- PbAg4Sb2 (R-3m, no. 166): PET-MAD-S 1.6 (machine-learned potential) frequency of the lowest Γ-point optical mode (negative values denote imaginary frequencies) 32.30 cm^-1